We ran r2SCAN on Pd8Bi2P (palladium bismuth phosphide) (Immm, no. 71) and found that its P 3p electron count per atom (filled states) is 3.4 and its phosphorus 3p band centre (filled states only, Fermi level at zero) is -5.35 eV.

When CuC3NH4I (P-1, no. 2) is calculated with r2SCAN+rVV10, the N 2p electron count per atom (filled states) is 3.2, the N 2p-band center vs. VBM (occupied states) is -5.97 eV, the H 1s electron count per atom (filled states) is 0.6, the H 1s-band center vs. VBM (occupied states) is -6.34 eV, the Cu 3d electron count per atom (filled states) is 9.8 and the Cu 3d-band center vs. VBM (occupied states) is -1.30 eV.

We ran r2SCAN+U on Na3Mn2SbO6 (C2/m) and found that its O 2p electron count per atom (filled states) is 5.2 and its O 2p-band center vs. VBM (occupied states) is -3.47 eV.

When Ca2LaNi2 (C2/c) is calculated with r2SCAN, the La 5d electron count per atom (filled states) is 2.6, the lanthanum 5d band centre (filled states only, Fermi level at zero) is -1.59 eV, the La 4f electron count per atom (filled states) is 0.2, the lanthanum 4f band centre (filled states only, Fermi level at zero) is -1.39 eV, the Ni 3d electron count per atom (filled states) is 9.0 and the nickel 3d band centre (filled states only, Fermi level at zero) is -1.67 eV.